Task: estimate the DFT (r2SCAN) result for Nb3Co6Si2 (Im-3m, no. 229).
Answer: calculated band gap Eg 0.00 eV

Q: What does r²SCAN+U give for CeUBr2Cl4 (Pm, no. 6)?
A: The calculated band gap Eg is 0.87 eV.

Task: estimate the DFT (r2SCAN) result for Ca2TiNbN4 (P2/m, no. 10).
Answer: calculated band gap Eg 0.00 eV

Q: What does hybrid DFT (HSE06) give for C13H10ClNO (P-1, no. 2)?
A: The calculated band gap Eg is 4.02 eV.

Task: estimate the hybrid DFT (HSE06) result for CuPtRhS4 (Imma, no. 74).
Answer: calculated band gap Eg 1.28 eV

Q: What does hybrid DFT (HSE06) give for La4Zr3O12 (P-1, no. 2)?
A: The calculated band gap Eg is 5.21 eV.

Q: What does hybrid DFT (HSE06) give for LiFeSiO4 (Pc, no. 7)?
A: The calculated band gap Eg is 4.45 eV.

Task: estimate the DFT (r2SCAN) result for ordered W0.75Mo2.25Ge (Pm, no. 6).
Answer: calculated band gap Eg 0.00 eV